Simulation summary

1. Na4Ba2SrCaBi4 (C2/m, no. 12): SevenNet-0 (machine-learned potential) volume 34.3 Å³ per atom
2. FeNiF6 (R-3, no. 148), pressurized to 8 GPa: mBEEF theoretical band gap 0.00 eV
3. SnPbAs2 (R3m): r2SCAN+rVV10 elastic constant C13 40.17 GPa, elastic constant C33 129.9 GPa, elastic constant C44 10.94 GPa, Poisson's ratio (Hill average) 0.362
4. Pt3Pd4 (R3, no. 146): DFT-PBEsol volume 14.7 Å³ per atom
5. Hf3Pt2NiAl3 (P-62m): DFT-PBEsol volume 16.5 Å³ per atom
6. K5AuCl4 (C2/m, no. 12): PET-OMAD-S+D3(BJ) (machine-learned potential) (remark: without LO-TO splitting) highest zone-center phonon frequency 169 cm⁻¹
7. Mn3Co5 (Pmm2, no. 25), biaxially strained by +4.5% in the (001) plane, cell otherwise fixed: PET-OMat-S (machine-learned potential) energy relative to the unstrained cell 32.12 meV/atom, mean in-plane stress, positive in tension 12.37 GPa
8. YGe3 (Cmcm), at 8 GPa: r2SCAN+D3(BJ)-ATM theoretical band gap 0.00 eV